[DFT (PBE)] Ga2Al4NP2As3 (Cm) (remark: doubtful: it includes the strain energy of another functional's geometry): ΔH_mix relative to Ga6NP2As3 (Cm) and Al6NP2As3 (Cm) = 4.727 meV per atom